SnLiAs (P63mc, no. 186)
functional: TASK
near-Fermi-level density of states (DOS, window half-width ≈ 0.2 eV): 0.194 states/eV per atom

Sc4Au3In (R-3m), +2% biaxial strain in the (10-10) plane
functional: DFT-r2SCAN
near-Fermi-level density of states (DOS, window half-width ≈ 0.2 eV): 0.693 states/eV per atom
energy difference ΔE with respect to the unstrained lattice: 7.645 meV atom⁻¹
⟨σ_∥⟩ (tension positive): 2.875 GPa

SnGe2 (Pnnm, no. 58)
functional: DFT-PBEsol
near-Fermi-level density of states (DOS, window half-width ≈ 0.2 eV): 0.494 states/eV per atom

HgCa2NSb (P4/mmm, no. 123)
functional: rVV10
near-Fermi-level density of states (DOS, window half-width ≈ 0.2 eV): 0.321 states/eV per atom

Pt2CuGa (I4/mmm)
functional: DFT-r2SCAN
near-Fermi-level density of states (DOS, window half-width ≈ 0.2 eV): 0.241 states/eV per atom
⟨v_F⟩: 10.04 10⁵ m/s
direction-averaged Drude plasma frequency: 7.120 eV
ab-plane unscreened plasma frequency: 6.244 eV
c-axis Drude plasma frequency: 8.609 eV
⟨ρλ⟩ (orientational average): 10.50 10⁻¹⁶ Ω m²

GaAgHf (P-6m2, no. 187)
functional: DFT-HSE06
near-Fermi-level density of states (DOS, window half-width ≈ 0.2 eV): 0.402 states/eV per atom
⟨v_F⟩: 6.040 10⁵ m/s

SnGaYLa (Amm2, no. 38), keeping the LaYGaAl lattice
functional: DFT (LDA)
near-Fermi-level density of states (DOS, window half-width ≈ 0.2 eV): 0.846 states/eV per atom
⟨v_F⟩: 2.560 10⁵ m/s

TaZr (P4/nmm, no. 129), keeping the ZrMo lattice
functional: SOGGA
near-Fermi-level density of states (DOS, window half-width ≈ 0.2 eV): 1.249 states/eV per atom
⟨v_F⟩: 4.404 10⁵ m/s

LaCaSi4 (P-3m1), on the lattice of SrCaSi4
functional: rSCAN
near-Fermi-level density of states (DOS, window half-width ≈ 0.2 eV): 0.332 states/eV per atom

CoV3Hf2 (R-3m, no. 166), uniaxially strained by +2% along [11-20]
functional: DFT-PBEsol
near-Fermi-level density of states (DOS, window half-width ≈ 0.2 eV): 0.814 states/eV per atom
energy difference ΔE with respect to the unstrained lattice: 2.867 meV atom⁻¹
σ (uniaxial, tension positive): 3.147 GPa

AlNi2Y (P63/mmc, no. 194)
functional: DFT-r2SCAN
near-Fermi-level density of states (DOS, window half-width ≈ 0.2 eV): 0.543 states/eV per atom

Ti2Si (Immm)
functional: mBEEF
near-Fermi-level density of states (DOS, window half-width ≈ 0.2 eV): 0.659 states/eV per atom
⟨v_F⟩: 2.910 10⁵ m/s

Mo3NbW (R3m, no. 160)
functional: DFT-HSE06
near-Fermi-level density of states (DOS, window half-width ≈ 0.2 eV): 0.388 states/eV per atom

Ga3AuCa2 (Cm, no. 8)
functional: DFT-HSE06
near-Fermi-level density of states (DOS, window half-width ≈ 0.2 eV): 0.328 states/eV per atom
G_VRH: 37.03 GPa
Hill Young's modulus E_H: 91.94 GPa
VRH Poisson's ratio: 0.241
longitudinal sound speed in the polycrystalline material: 4.166 km/s
v_t (polycrystal): 2.433 km/s

TiZrHfTe6 (P3m1, no. 156)
functional: optPBE-vdW
near-Fermi-level density of states (DOS, window half-width ≈ 0.2 eV): 0.395 states/eV per atom

Ta2SiC (P63/mmc, no. 194)
functional: rev-vdW-DF2
near-Fermi-level density of states (DOS, window half-width ≈ 0.2 eV): 0.322 states/eV per atom